First-principles data

compound & symmetry & method & mean atomic volume [Å3/atom] \\
\hline
SrZnGa$_{2}$S$_{5}$ & Pca2$_{1}$, orthorhombic & r2SCAN & 22.9 \\
Co$_{2}$VSi & P6$_{3}$/mmc, hexagonal & r2SCAN & 11.5 \\
Ba$_{3}$RuP$_{3}$ & C2/m, monoclinic & r2SCAN & 28.3 \\
InZrTaN4 & P41 & r2SCAN & 13.2 \\
CoTa$_{2}$S$_{6}$ & Pm, monoclinic & r2SCAN+rVV10 & 18.9 \\
In2SiSe5 & Pc & r2SCAN+rVV10 & 28.0 \\
MgVCoPd$_{5}$ & P4/mmm, tetragonal & PBEsol & 13.9 \\
La$_{2}$Sm$_{3}$Th$_{3}$O$_{12}$ & R3m, rhombohedral & r2SCAN0 & 16.4 \\
Ni7B & Cmcm & r2SCAN & 9.9 \\
InTaO2 & Pmm2 & r2SCAN & 17.1 \\
antiperovskite Ce$_{3}$AlN & Pm$\bar{3}$m, cubic & r2SCAN & 23.7 \\
Nb$_{2}$S$_{3}$ & P2$_{1}$/m, monoclinic & r2SCAN+rVV10 & 17.9 \\